Calculated properties

DFT-PBE run on Ba2Hf2Se3Te3 (P-6m2), at 1 GPa finished: volumetric strain = -2.989 %
DFT (r2SCAN) run on HfMoN2 (P-6m2), at 15 GPa finished: volumetric strain = -4.339 %